Relaxed structures from a DFT study of an adatom of Cl on free-standing monolayer ZrNCl (β)

They can include metastable forms and reference structures, such as a clean host or a free molecule. Learned potentials proposed many of the starting structures, and made any amorphous part.

A slab (Cl55N54Zr54, charge -1), relaxed in r2SCAN+rVV10:
163
Lattice="16.2167 9.3627 0 -16.2167 9.3627 0 0 0 22" pbc="T T F"
Cl -3.601 2.079 6.571
Cl 0 2.079 6.57
Cl 3.601 2.079 6.571
Cl -9.001 5.197 6.566
Cl -5.401 5.199 6.569
Cl -1.801 5.205 6.568
Cl 1.801 5.205 6.568
Cl 5.401 5.2 6.569
Cl 9.001 5.197 6.566
Cl -14.417 8.323 6.57
Cl -10.809 8.32 6.568
Cl -7.205 8.32 6.568
Cl -3.603 8.326 6.568
Cl 0 8.332 6.566
Cl 3.603 8.326 6.568
Cl 7.205 8.32 6.568
Cl 10.808 8.32 6.568
Cl 14.416 8.323 6.57
Cl -9.014 11.44 6.569
Cl -5.409 11.442 6.568
Cl -1.803 11.448 6.569
Cl 1.802 11.448 6.569
Cl 5.408 11.442 6.568
Cl 9.013 11.44 6.57
Cl -3.607 14.563 6.568
Cl 0 14.567 6.571
Cl 3.607 14.563 6.568
Zr -1.798 1.038 8.388
Zr 1.798 1.038 8.388
Zr -7.2 4.157 8.383
Zr -3.597 4.159 8.385
Zr 0 4.166 8.381
Zr 3.597 4.159 8.385
Zr 7.2 4.157 8.383
Zr -12.609 7.28 8.381
Zr -9.005 7.278 8.38
Zr -5.402 7.281 8.382
Zr -1.801 7.288 8.38
Zr 1.801 7.288 8.38
Zr 5.402 7.281 8.382
Zr 9.005 7.278 8.381
Zr 12.609 7.28 8.381
Zr -10.816 10.398 8.385
Zr -7.211 10.4 8.382
Zr -3.605 10.407 8.382
Zr 0 10.412 8.383
Zr 3.604 10.407 8.382
Zr 7.21 10.4 8.382
Zr 10.816 10.398 8.385
Zr -5.411 13.522 8.381
Zr -1.804 13.531 8.385
Zr 1.803 13.531 8.385
Zr 5.411 13.522 8.38
Zr 0 16.649 8.388
N 0 0 8.841
N -5.399 3.117 8.832
N -1.797 3.122 8.832
N 1.796 3.122 8.832
N 5.399 3.117 8.832
N -10.801 6.236 8.827
N -7.201 6.238 8.83
N -3.6 6.243 8.83
N 3.6 6.243 8.83
N 7.201 6.238 8.83
N 10.801 6.236 8.827
N 0 6.253 8.827
N -12.615 9.357 8.832
N -9.01 9.359 8.83
N -5.406 9.363 8.831
N -1.802 9.37 8.83
N 1.801 9.37 8.83
N 5.405 9.363 8.831
N 9.01 9.359 8.83
N 12.615 9.357 8.832
N -7.214 12.48 8.83
N -3.607 12.486 8.83
N 0 12.491 8.832
N 3.607 12.486 8.83
N 7.214 12.48 8.83
N -1.806 15.609 8.832
N 1.805 15.609 8.832
N -1.805 1.042 10.545
N 1.805 1.042 10.545
N -7.201 4.157 10.548
N -3.6 4.163 10.547
N 0 4.179 10.539
N 3.6 4.163 10.547
N 7.201 4.158 10.547
N -12.597 7.273 10.539
N -9.002 7.278 10.545
N -5.403 7.282 10.547
N -1.803 7.29 10.545
N 1.802 7.29 10.545
N 5.402 7.282 10.547
N 9.002 7.278 10.545
N 12.597 7.273 10.539
N -10.811 10.398 10.547
N -7.209 10.4 10.547
N -3.606 10.406 10.547
N 0 10.41 10.548
N 3.605 10.405 10.547
N 7.209 10.4 10.547
N 10.811 10.398 10.548
N -5.413 13.519 10.545
N -1.806 13.526 10.548
N 1.805 13.526 10.547
N 5.412 13.519 10.545
N 0 16.641 10.545
Zr 0 0 11.03
Zr -5.395 3.115 11.003
Zr -1.79 3.116 11.009
Zr 1.79 3.117 11.009
Zr 5.395 3.115 11.003
Zr -10.806 6.239 10.999
Zr -7.202 6.238 11
Zr -3.599 6.24 11.001
Zr 0 6.248 10.999
Zr 3.599 6.24 11.001
Zr 7.202 6.238 11
Zr 10.806 6.239 10.999
Zr -12.623 9.354 11.009
Zr -9.013 9.359 11.001
Zr -5.406 9.363 11
Zr -1.802 9.369 11
Zr 1.801 9.369 11
Zr 5.405 9.363 11
Zr 9.013 9.359 11.001
Zr 12.623 9.354 11.009
Zr -7.213 12.481 11
Zr -3.605 12.488 11.001
Zr 0 12.495 11.003
Zr 3.605 12.488 11.001
Zr 7.213 12.481 11
Zr -1.804 15.617 11.009
Zr 1.804 15.617 11.009
Cl -3.605 2.081 12.802
Cl 0 2.097 12.774
Cl 3.605 2.081 12.801
Cl -9.003 5.197 12.807
Cl -5.403 5.202 12.807
Cl -1.8 5.211 12.804
Cl 1.8 5.211 12.804
Cl 5.403 5.202 12.807
Cl 9.002 5.197 12.807
Cl -14.4 8.314 12.774
Cl -10.804 8.316 12.804
Cl -7.205 8.32 12.807
Cl -3.604 8.326 12.807
Cl 0 8.33 12.807
Cl 3.603 8.326 12.807
Cl 7.204 8.32 12.807
Cl 10.803 8.316 12.804
Cl 14.401 8.314 12.775
Cl -9.01 11.44 12.807
Cl -5.409 11.442 12.807
Cl -1.804 11.445 12.807
Cl 1.804 11.445 12.807
Cl 5.408 11.442 12.807
Cl 9.01 11.44 12.807
Cl -3.613 14.561 12.804
Cl 0 14.563 12.802
Cl 3.613 14.561 12.804
Cl -16.203 9.365 15.434

A slab (Cl55N54Zr54, charge -1), relaxed in r2SCAN+rVV10:
163
Lattice="16.2167 9.3627 0 -16.2167 9.3627 0 0 0 22" pbc="T T F"
Cl -3.602 2.08 6.574
Cl -0.001 2.079 6.574
Cl 3.603 2.079 6.575
Cl -9.005 5.198 6.574
Cl -5.404 5.202 6.575
Cl -1.802 5.204 6.573
Cl 1.8 5.202 6.575
Cl 5.4 5.198 6.574
Cl 9.004 5.198 6.571
Cl -14.411 8.32 6.573
Cl -10.806 8.319 6.571
Cl -7.205 8.322 6.572
Cl -3.603 8.328 6.571
Cl 0 8.328 6.572
Cl 3.601 8.322 6.573
Cl 7.202 8.319 6.571
Cl 10.809 8.321 6.574
Cl 14.415 8.324 6.575
Cl -9.01 11.441 6.572
Cl -5.407 11.445 6.572
Cl -1.802 11.449 6.574
Cl 1.803 11.445 6.573
Cl 5.406 11.441 6.572
Cl 9.01 11.441 6.575
Cl -3.605 14.565 6.575
Cl 0.001 14.565 6.575
Cl 3.609 14.561 6.571
Zr -1.801 1.04 8.391
Zr -7.201 4.157 8.39
Zr -3.6 4.161 8.39
Zr -0.004 4.162 8.39
Zr 3.598 4.157 8.39
Zr 7.203 4.158 8.386
Zr -12.609 7.28 8.385
Zr -9.005 7.279 8.386
Zr -5.403 7.283 8.387
Zr -1.802 7.286 8.386
Zr 1.799 7.283 8.387
Zr 5.401 7.279 8.387
Zr 9.005 7.279 8.386
Zr 12.611 7.285 8.391
Zr -14.416 10.4 8.39
Zr -10.812 10.4 8.386
Zr -7.207 10.403 8.386
Zr -3.603 10.408 8.386
Zr 0 10.408 8.387
Zr 3.604 10.403 8.386
Zr 7.208 10.4 8.387
Zr 10.813 10.399 8.39
Zr -5.408 13.526 8.387
Zr -1.802 13.531 8.391
Zr 1.804 13.526 8.387
Zr 5.41 13.521 8.386
Zr 0.002 16.648 8.39
N 0.001 0 8.839
N -5.4 3.118 8.837
N -1.802 3.121 8.839
N 1.796 3.118 8.837
N 5.402 3.118 8.836
N -10.806 6.238 8.834
N -7.203 6.24 8.835
N -3.602 6.248 8.834
N -0.002 6.248 8.834
N 3.6 6.24 8.836
N 7.201 6.238 8.834
N 10.805 6.24 8.834
N -12.608 9.358 8.834
N -9.007 9.36 8.835
N -5.404 9.365 8.835
N -1.802 9.369 8.834
N 1.801 9.365 8.835
N 5.403 9.36 8.835
N 9.005 9.357 8.834
N 12.613 9.363 8.839
N -7.21 12.483 8.835
N -3.604 12.488 8.836
N 0.001 12.488 8.836
N 3.607 12.483 8.835
N 7.211 12.48 8.836
N -1.802 15.611 8.837
N 1.809 15.603 8.834
N -1.801 1.04 10.548
N -3.601 4.172 10.547
N -0.002 4.171 10.548
N -12.605 7.278 10.55
N -1.802 7.291 10.55
N 9.001 7.277 10.55
N 12.602 7.279 10.548
N -14.406 10.396 10.547
N 10.802 10.395 10.547
N 0.011 16.642 10.548
N -7.204 4.159 10.552
N 3.601 4.159 10.553
N 7.204 4.158 10.552
N -9.005 7.28 10.551
N -5.405 7.285 10.551
N 1.801 7.285 10.552
N 5.402 7.28 10.552
N -10.808 10.4 10.551
N -7.207 10.403 10.552
N -3.604 10.407 10.552
N 0 10.407 10.552
N 3.604 10.403 10.552
N 7.204 10.4 10.552
N -5.409 13.522 10.551
N -1.802 13.527 10.553
N 1.805 13.523 10.552
N 5.409 13.521 10.551
Zr -0.004 0.003 11.021
Zr -5.391 3.112 11.013
Zr -1.802 3.115 11.021
Zr 1.787 3.113 11.013
Zr 5.399 3.118 11.006
Zr -10.807 6.239 11.005
Zr -7.203 6.237 11.006
Zr -3.601 6.242 11.006
Zr -0.004 6.242 11.007
Zr 3.599 6.237 11.006
Zr 7.204 6.239 11.005
Zr 10.809 6.245 11.007
Zr -12.614 9.359 11.006
Zr -9.009 9.361 11.005
Zr -5.404 9.364 11.005
Zr -1.802 9.367 11.005
Zr 1.801 9.364 11.005
Zr 5.405 9.361 11.005
Zr 9.011 9.359 11.007
Zr 12.619 9.366 11.021
Zr -7.209 12.484 11.005
Zr -3.603 12.49 11.006
Zr -0.001 12.49 11.006
Zr 3.606 12.484 11.005
Zr 7.214 12.481 11.006
Zr -1.802 15.622 11.013
Zr 1.804 15.607 11.007
Cl -3.613 2.085 12.778
Cl 0.011 2.086 12.78
Cl -9.007 5.2 12.813
Cl -5.404 5.204 12.809
Cl -1.8 5.21 12.806
Cl 1.801 5.204 12.809
Cl 5.403 5.2 12.813
Cl 9.005 5.199 12.812
Cl -14.407 8.319 12.807
Cl -10.807 8.32 12.811
Cl -7.206 8.322 12.812
Cl -3.604 8.327 12.812
Cl 0 8.327 12.812
Cl 3.603 8.323 12.812
Cl 7.203 8.32 12.812
Cl 10.802 8.318 12.806
Cl -12.609 11.44 12.809
Cl -9.009 11.442 12.812
Cl -5.406 11.444 12.812
Cl -1.802 11.445 12.813
Cl 1.803 11.444 12.812
Cl 5.406 11.442 12.812
Cl 9.008 11.441 12.809
Cl -3.607 14.564 12.809
Cl 0.003 14.564 12.809
Cl 3.608 14.562 12.812
Cl -1.802 17.673 12.78
Cl 14.384 10.413 15.429

A slab (Cl55N54Zr54, charge -1), relaxed in HSE06:
163
Lattice="16.2183 9.3637 0 -16.2183 9.3637 0 0 0 22" pbc="T T F"
Cl -3.603 2.08 6.582
Cl -0.002 2.08 6.582
Cl 3.603 2.079 6.583
Cl -9.004 5.199 6.583
Cl -5.404 5.202 6.584
Cl -1.802 5.205 6.582
Cl 1.799 5.202 6.583
Cl 5.4 5.199 6.582
Cl 9.003 5.199 6.58
Cl -14.413 8.321 6.581
Cl -10.806 8.319 6.58
Cl -7.205 8.323 6.582
Cl -3.603 8.33 6.58
Cl 0 8.331 6.58
Cl 3.601 8.323 6.582
Cl 7.202 8.319 6.58
Cl 10.809 8.322 6.582
Cl 14.416 8.325 6.582
Cl -9.012 11.442 6.581
Cl -5.407 11.447 6.582
Cl 1.803 11.447 6.582
Cl 5.408 11.442 6.582
Cl 9.011 11.443 6.584
Cl -1.802 11.451 6.583
Cl -3.606 14.568 6.583
Cl 0.001 14.568 6.583
Cl 3.611 14.562 6.58
Zr -1.802 1.04 8.397
Zr -7.199 4.157 8.397
Zr -3.599 4.161 8.396
Zr -0.005 4.162 8.396
Zr 3.596 4.157 8.396
Zr 7.202 4.159 8.392
Zr -12.609 7.28 8.391
Zr -9.004 7.279 8.392
Zr -5.402 7.284 8.393
Zr -1.802 7.289 8.391
Zr 1.798 7.284 8.393
Zr 5.4 7.279 8.392
Zr 9.005 7.28 8.391
Zr 12.612 7.287 8.396
Zr -14.419 10.4 8.395
Zr -10.813 10.4 8.392
Zr -7.208 10.404 8.392
Zr -3.603 10.411 8.392
Zr 0 10.411 8.393
Zr 3.604 10.404 8.392
Zr 7.209 10.4 8.393
Zr 10.815 10.4 8.396
Zr -5.409 13.529 8.392
Zr -1.802 13.535 8.397
Zr 1.805 13.528 8.393
Zr 5.413 13.522 8.392
Zr 0.002 16.651 8.395
N 0 0 8.837
N -5.398 3.117 8.836
N -1.802 3.121 8.838
N 1.795 3.117 8.835
N 5.401 3.117 8.834
N -10.805 6.238 8.832
N -7.202 6.24 8.834
N -3.601 6.249 8.832
N -0.003 6.249 8.832
N 3.598 6.24 8.834
N 7.2 6.238 8.832
N 10.805 6.241 8.831
N -12.609 9.358 8.831
N -9.008 9.361 8.833
N -5.404 9.367 8.833
N -1.802 9.372 8.832
N 1.801 9.367 8.833
N 5.404 9.361 8.833
N 9.005 9.358 8.831
N 12.614 9.364 8.837
N -7.212 12.484 8.833
N -3.605 12.491 8.834
N 0.001 12.491 8.834
N 3.608 12.484 8.833
N 7.213 12.481 8.834
N -1.802 15.615 8.835
N 1.81 15.605 8.831
N -1.801 1.04 10.535
N -7.204 4.159 10.542
N -3.601 4.173 10.536
N -0.003 4.173 10.536
N 3.6 4.159 10.542
N 7.203 4.158 10.54
N -12.605 7.278 10.538
N -9.005 7.28 10.54
N -5.404 7.287 10.54
N -1.802 7.294 10.538
N 1.8 7.287 10.54
N 5.4 7.28 10.54
N 9.001 7.277 10.537
N 12.602 7.279 10.535
N -14.407 10.396 10.535
N -10.809 10.4 10.54
N -7.208 10.404 10.54
N -3.604 10.41 10.54
N 0 10.41 10.54
N 3.604 10.404 10.541
N 7.205 10.401 10.54
N 10.803 10.396 10.536
N -5.411 13.525 10.54
N -1.802 13.53 10.542
N 1.807 13.525 10.54
N 5.411 13.522 10.54
N 0.012 16.643 10.535
Zr -0.005 0.003 11.005
Zr -5.389 3.111 10.997
Zr -1.803 3.114 11.006
Zr 1.785 3.112 10.996
Zr 5.398 3.118 10.988
Zr -10.807 6.24 10.987
Zr -7.201 6.237 10.988
Zr -3.6 6.243 10.989
Zr -0.005 6.243 10.989
Zr 3.597 6.237 10.988
Zr 7.203 6.24 10.986
Zr 10.81 6.246 10.988
Zr -12.616 9.36 10.988
Zr -9.009 9.361 10.987
Zr -5.404 9.366 10.987
Zr -1.802 9.37 10.987
Zr 1.8 9.366 10.987
Zr 5.405 9.361 10.987
Zr 9.012 9.359 10.989
Zr 12.621 9.367 11.006
Zr -7.211 12.486 10.987
Zr -3.603 12.494 10.988
Zr -0.001 12.494 10.988
Zr 3.607 12.486 10.987
Zr 7.216 12.481 10.988
Zr -1.802 15.626 10.996
Zr 1.805 15.61 10.988
Cl 12.604 11.448 12.75
Cl 0.012 2.086 12.751
Cl -9.007 5.2 12.79
Cl -5.405 5.207 12.786
Cl -1.802 5.215 12.782
Cl 1.801 5.207 12.787
Cl 5.403 5.2 12.79
Cl 9.003 5.198 12.789
Cl -14.405 8.317 12.781
Cl -10.805 8.319 12.789
Cl -7.206 8.325 12.79
Cl -3.604 8.332 12.789
Cl 0 8.331 12.789
Cl 3.602 8.324 12.79
Cl 7.201 8.319 12.789
Cl 10.8 8.316 12.781
Cl -12.61 11.441 12.786
Cl -9.01 11.442 12.79
Cl -5.408 11.446 12.79
Cl -1.802 11.449 12.79
Cl 1.804 11.446 12.79
Cl 5.406 11.442 12.79
Cl 9.006 11.44 12.786
Cl -3.61 14.564 12.786
Cl 0.006 14.564 12.786
Cl 3.611 14.562 12.789
Cl -1.801 17.672 12.75
Cl 14.383 10.412 15.42

A slab (Cl55N54Zr54, charge -1), relaxed in HSE06:
163
Lattice="16.2183 9.3637 0 -16.2183 9.3637 0 0 0 22" pbc="T T F"
Cl -3.601 2.079 6.581
Cl -0.001 2.078 6.58
Cl 3.601 2.079 6.581
Cl -9.001 5.197 6.574
Cl -5.401 5.2 6.578
Cl -1.801 5.205 6.576
Cl 1.801 5.206 6.576
Cl 5.401 5.2 6.578
Cl 9.001 5.197 6.574
Cl -14.418 8.324 6.579
Cl -10.81 8.321 6.576
Cl -7.205 8.321 6.576
Cl -3.603 8.327 6.576
Cl 0 8.334 6.574
Cl 3.603 8.327 6.576
Cl 7.205 8.321 6.576
Cl 10.809 8.321 6.577
Cl 14.418 8.325 6.58
Cl -9.015 11.441 6.578
Cl -5.41 11.443 6.576
Cl 5.409 11.443 6.576
Cl 9.015 11.441 6.578
Cl -1.803 11.45 6.578
Cl 1.803 11.45 6.578
Cl -3.608 14.565 6.576
Cl 0 14.569 6.581
Cl 3.608 14.565 6.576
Zr -1.797 1.038 8.396
Zr 1.797 1.038 8.396
Zr -7.2 4.157 8.389
Zr -3.597 4.159 8.392
Zr 0 4.166 8.387
Zr 3.597 4.159 8.391
Zr 7.2 4.157 8.388
Zr -12.611 7.281 8.387
Zr -9.006 7.279 8.386
Zr -5.402 7.281 8.387
Zr -1.801 7.289 8.386
Zr 1.801 7.289 8.386
Zr 5.402 7.282 8.388
Zr 9.005 7.279 8.386
Zr 12.61 7.281 8.388
Zr -10.818 10.399 8.391
Zr -7.212 10.401 8.387
Zr -3.605 10.408 8.387
Zr 0 10.414 8.389
Zr 3.605 10.409 8.388
Zr 7.212 10.401 8.388
Zr 10.818 10.399 8.392
Zr -5.412 13.523 8.386
Zr -1.804 13.533 8.392
Zr 1.803 13.533 8.391
Zr 5.412 13.523 8.386
Zr 0 16.652 8.396
N 0 0 8.842
N -5.399 3.117 8.831
N -1.796 3.122 8.831
N 1.796 3.122 8.831
N 5.399 3.117 8.83
N -10.802 6.236 8.824
N -7.201 6.238 8.828
N -3.6 6.244 8.828
N 3.6 6.244 8.828
N 7.201 6.238 8.828
N 10.801 6.236 8.824
N 0 6.255 8.824
N -12.617 9.358 8.831
N -9.011 9.359 8.828
N -5.406 9.364 8.828
N -1.802 9.372 8.828
N 1.802 9.372 8.828
N 5.406 9.364 8.828
N 9.011 9.359 8.828
N 12.616 9.358 8.832
N -7.215 12.481 8.828
N -3.608 12.487 8.828
N 0 12.493 8.831
N 3.607 12.488 8.828
N 7.215 12.481 8.828
N -1.806 15.611 8.831
N 1.806 15.611 8.831
N -1.806 1.042 10.535
N 1.806 1.043 10.535
N -7.202 4.158 10.536
N -3.6 4.164 10.536
N 0 4.181 10.527
N 3.6 4.165 10.536
N 7.202 4.158 10.536
N -12.597 7.273 10.527
N -9.002 7.279 10.534
N -5.403 7.283 10.535
N -1.803 7.292 10.534
N 1.802 7.292 10.534
N 5.403 7.283 10.535
N 9.002 7.279 10.534
N 12.597 7.273 10.527
N -10.812 10.399 10.536
N -7.209 10.401 10.535
N -3.606 10.407 10.535
N 0 10.411 10.536
N 3.606 10.407 10.535
N 7.209 10.401 10.536
N 10.812 10.399 10.537
N -5.414 13.52 10.534
N -1.807 13.527 10.536
N 1.806 13.527 10.536
N 5.414 13.52 10.534
N -0.001 16.642 10.535
Zr 0.001 0 11.018
Zr -5.395 3.115 10.986
Zr -1.789 3.116 10.993
Zr 1.789 3.117 10.992
Zr 5.395 3.115 10.986
Zr -10.807 6.24 10.981
Zr -7.203 6.239 10.982
Zr -3.599 6.241 10.983
Zr 0 6.248 10.981
Zr 3.599 6.241 10.983
Zr 7.203 6.239 10.982
Zr 10.807 6.239 10.981
Zr -12.625 9.355 10.992
Zr -9.014 9.36 10.983
Zr -5.406 9.364 10.982
Zr -1.802 9.37 10.982
Zr 1.801 9.37 10.982
Zr 5.406 9.364 10.982
Zr 9.014 9.36 10.983
Zr 12.626 9.355 10.993
Zr -7.214 12.482 10.982
Zr -3.606 12.49 10.983
Zr 0 12.498 10.986
Zr 3.605 12.49 10.983
Zr 7.214 12.482 10.982
Zr -1.804 15.62 10.993
Zr 1.804 15.62 10.992
Cl 0 2.1 12.747
Cl -14.399 8.313 12.747
Cl 14.4 8.313 12.748
Cl -3.607 2.083 12.778
Cl 3.608 2.083 12.777
Cl -9.003 5.198 12.784
Cl -5.404 5.204 12.785
Cl -1.8 5.214 12.781
Cl 1.8 5.214 12.781
Cl 5.403 5.203 12.785
Cl 9.002 5.197 12.784
Cl -10.803 8.316 12.781
Cl -7.205 8.321 12.784
Cl -3.604 8.327 12.785
Cl 0 8.332 12.784
Cl 3.604 8.327 12.785
Cl 7.205 8.321 12.785
Cl 10.802 8.316 12.782
Cl -9.01 11.441 12.785
Cl -5.41 11.442 12.785
Cl -1.805 11.446 12.785
Cl 1.805 11.446 12.785
Cl 5.41 11.443 12.785
Cl 9.01 11.441 12.785
Cl -3.615 14.561 12.781
Cl 0 14.561 12.777
Cl 3.615 14.561 12.781
Cl -16.213 9.364 15.426

A slab (Cl55N54Zr54, charge +1), relaxed in HSE06:
163
Lattice="16.2183 9.3637 0 -16.2183 9.3637 0 0 0 22" pbc="T T F"
Cl -0.01 2.073 6.629
Cl 3.612 2.087 6.614
Cl -5.41 5.198 6.624
Cl -1.805 5.164 6.64
Cl 1.8 5.199 6.623
Cl 5.421 5.21 6.623
Cl 9.043 5.223 6.642
Cl -10.818 8.326 6.623
Cl -7.211 8.324 6.621
Cl -3.605 8.305 6.623
Cl -0.005 8.306 6.623
Cl 3.601 8.324 6.621
Cl 7.209 8.326 6.624
Cl 10.822 8.322 6.632
Cl 14.412 8.323 6.647
Cl -5.405 11.447 6.624
Cl -1.805 11.434 6.616
Cl 1.795 11.447 6.624
Cl 12.618 11.435 6.631
Cl -8.998 11.457 6.623
Cl 5.388 11.456 6.623
Cl 8.998 11.45 6.616
Cl -3.602 14.578 6.632
Cl -0.009 14.577 6.631
Cl 3.567 14.585 6.64
Cl 7.188 14.573 6.623
Cl 1.788 17.685 6.629
Zr 1.832 1.06 8.395
Zr -3.609 4.149 8.427
Zr -0.002 4.149 8.426
Zr -7.226 4.173 8.411
Zr 3.616 4.174 8.409
Zr 7.22 4.17 8.419
Zr -12.628 7.291 8.426
Zr -9.02 7.29 8.413
Zr -5.412 7.274 8.413
Zr -1.805 7.267 8.419
Zr 1.801 7.274 8.413
Zr 5.41 7.29 8.413
Zr 9.018 7.291 8.428
Zr 12.623 7.29 8.436
Zr -10.797 10.412 8.409
Zr -7.202 10.407 8.413
Zr -3.61 10.385 8.41
Zr -0.001 10.386 8.411
Zr 3.592 10.407 8.413
Zr 7.187 10.412 8.41
Zr 10.777 10.423 8.399
Zr 14.413 10.393 8.433
Zr -5.397 13.531 8.428
Zr -1.805 13.489 8.399
Zr 1.787 13.531 8.427
Zr 5.389 13.534 8.419
Zr -0.013 16.652 8.433
N 0.024 0.016 8.866
N -5.42 3.134 8.862
N -1.805 3.071 8.9
N 1.81 3.135 8.86
N 5.417 3.13 8.863
N -7.22 6.247 8.863
N -3.609 6.225 8.871
N -0.002 6.225 8.87
N 3.61 6.248 8.863
N -10.83 6.253 8.87
N 7.221 6.253 8.871
N 10.855 6.27 8.903
N -1.805 9.348 8.864
N -12.6 9.367 8.86
N -9.004 9.369 8.863
N -5.409 9.354 8.863
N 1.798 9.354 8.863
N 5.394 9.369 8.863
N 8.99 9.367 8.862
N 12.585 9.379 8.871
N -7.194 12.494 8.871
N -3.613 12.469 8.862
N 0.003 12.47 8.862
N 3.585 12.493 8.871
N 7.191 12.493 8.864
N -1.805 15.577 8.871
N 1.755 15.632 8.9
N 1.843 1.066 10.548
N -3.602 4.143 10.578
N -0.008 4.143 10.578
N -7.225 4.17 10.565
N 3.615 4.17 10.563
N 7.219 4.17 10.57
N -9.021 7.289 10.566
N -5.41 7.274 10.566
N -1.805 7.268 10.57
N 1.8 7.274 10.566
N 5.411 7.288 10.566
N 9.027 7.288 10.579
N 14.414 10.323 10.645
N -10.802 10.412 10.563
N -7.203 10.408 10.566
N -3.607 10.388 10.564
N -0.003 10.389 10.565
N 3.592 10.408 10.566
N 7.191 10.413 10.564
N 10.766 10.429 10.553
N -5.395 13.54 10.579
N -1.806 13.476 10.553
N 1.785 13.54 10.578
N 5.389 13.534 10.57
N -0.073 16.689 10.645
N 3.582 16.652 10.578
N 12.685 7.326 10.654
Zr 0.068 0.041 10.966
Zr -5.431 3.14 11.016
Zr -1.805 3.107 11.043
Zr 1.821 3.14 11.013
Zr 5.417 3.13 11.014
Zr -10.822 6.249 11.019
Zr -7.22 6.249 11.015
Zr -3.609 6.234 11.019
Zr -0.001 6.234 11.019
Zr 3.61 6.248 11.015
Zr 7.211 6.249 11.019
Zr 10.821 6.25 11.044
Zr -1.805 9.348 11.015
Zr -12.59 9.374 11.013
Zr -9.004 9.369 11.015
Zr -5.41 9.353 11.015
Zr 1.799 9.353 11.015
Zr 5.393 9.369 11.015
Zr 8.979 9.375 11.015
Zr 12.544 9.407 10.973
Zr -7.203 12.488 11.019
Zr -3.612 12.455 11.015
Zr 0.002 12.457 11.016
Zr 3.592 12.488 11.019
Zr 7.191 12.494 11.015
Zr -1.802 15.527 10.973
Zr 1.787 15.614 11.043
Cl 0.007 2.05 12.815
Cl 3.611 2.087 12.81
Cl -9.023 5.208 12.81
Cl -5.415 5.197 12.812
Cl -1.804 5.182 12.819
Cl 1.805 5.196 12.811
Cl 5.412 5.208 12.81
Cl 9.024 5.212 12.819
Cl -14.441 8.348 12.815
Cl -10.818 8.332 12.811
Cl -7.212 8.324 12.81
Cl -3.607 8.312 12.81
Cl -0.003 8.312 12.81
Cl 3.601 8.323 12.81
Cl 7.207 8.331 12.812
Cl 10.822 8.346 12.822
Cl -5.402 11.442 12.812
Cl -1.806 11.432 12.811
Cl 1.791 11.443 12.812
Cl 12.599 11.419 12.818
Cl -9.004 11.45 12.81
Cl 5.393 11.451 12.81
Cl 8.996 11.451 12.811
Cl -3.582 14.566 12.822
Cl -0.031 14.569 12.818
Cl 3.584 14.577 12.819
Cl 14.004 8.088 14.135
Cl 15.335 8.853 15.386
